DFT results

With r2SCAN, we obtain for P(C)–N(C) in 4H-SiC an ε(2+/+) − Ev of 2.16 eV and an ε(+/0) − Ev of 2.29 eV.